First-principles data

compound; system; theory; remark; result
fluorinated (-111) surface of monoclinic HfO2 with 18.3 F atoms per nm²; "C atom (bonded to O and 2 C; one of 2 alike) of intact adsorbed hexafluoroacetylacetone (enol), surface coverage 0.76 nm⁻²"; PBEsol ΔSCF on r2SCAN+rVV10 geometries; "its lab check passed, but had no case like this; the surface is metastable, as it has a lower form; a bond of the surface opens"; EB(C 1s) (adsorbate-free surface E_vac = 0, calibrated to one experimental line) 294.27 eV
SiO2 (amorphous, dried, strained and exposed Si, free OH: 1.4/nm²); "C atom (bonded to H, 2 C and Ru; one of 5 alike) of intact adsorbed (2,4-dimethylpentadienyl)(ethylcyclopentadienyl)ruthenium, surface coverage 0.69 nm⁻²"; HSE06 ΔSCF on r2SCAN+rVV10 geometries; "its lab check passed, but had no case like this; one small patch, and a learned potential made the glass; the surface is metastable, as it has a lower form"; EB(C 1s) (adsorbate-free surface E_vac = 0, calibrated to one experimental line) 291.94 eV
Si(100)-(2×1) with one OH and one H coadsorbed on each dimer in a non-alternating arrangement along the row; "C atom (in C6H10; bonded to 2 C, and to Si of the surface; one of 2 alike) of reacted 3-hexyne (inserted into a surface Si-Si bond), surface coverage 0.85 nm⁻²"; HSE06 ΔSCF on r2SCAN+rVV10 geometries; other products may be lower; EB(C 1s) (adsorbate-free surface E_vac = 0, calibrated to one experimental line) 288.28 eV
am-Al2O3 with a surface F concentration of 7.2 at./nm²; "C atom (bonded to O and 2 C; one of 2 alike) of intact adsorbed acetylacetone (enol), surface coverage 0.90 nm⁻²"; HSE06 ΔSCF on r2SCAN+rVV10 geometries; "its lab check passed, but had no case like this; one small patch, and a learned potential made the glass; the surface is metastable, as it has a lower form; less sure, as electrons probably drifted into a level that the hole pulls down"; EB(C 1s) (adsorbate-free surface E_vac = 0, calibrated to one experimental line) 294.18 eV
pristine ruthenium (0001) substrate; C atom (bonded to O and 2 C, and to Ru of the surface) of intact adsorbed acetone, surface coverage 0.99 nm⁻²; r2SCAN ΔSCF on r2SCAN+rVV10 geometries; -; C 1s core-level binding energy relative to EF (calibrated against one experimental peak) 285.19 eV
Mo(110)-(2×1) with 0.5 ML of O in threefold hollow sites; C atom (bonded to O and 2 C, and to Mo of the surface) of intact adsorbed hexafluoroacetylacetone (enol), surface coverage 0.89 nm⁻²; r2SCAN ΔSCF on r2SCAN+rVV10 geometries; "its lab check passed, but had no case like this; at best metastable, as a reacted form is lower"; C 1s core-level binding energy relative to EF (calibrated against one experimental peak) 285.74 eV